Simulation summary

Fe7Al8 (C222_1) / DFT-PBEsol / density 5.25 g/cm³ / energy above competing phases 85 meV/atom / states at Fermi level 0.79 per eV per atom
CoNi5Si3 (P2_1/m) / DFT-r2SCAN / bulk modulus 221 GPa
Sr8V6O19 (C2) / a test of r²SCAN+U's magnetic order (no splitting calculated) (remark: not an altermagnet) / mean altermagnetic splitting in HSE06 0.000 eV
CaLa2IrO6 (P21/m) / DFT-r2SCAN / formation energy -2.8 eV/atom
Cu2InGaS4 (I-4) / DFT-r2SCAN / volume 20 Å³/atom
Ni7IrTa4Te8 (Cm) / r²SCAN+rVV10 / formation energy -0.4 eV/atom
Y2Zn2O5 (C2/m) / DFT-r2SCAN / density 5.10 g/cm³ / energy above competing phases 133 meV/atom / cohesive energy 5.57 eV/atom
Pt3Sb (Pm-3m) / DFT-r2SCAN / formation energy -0.1 eV/atom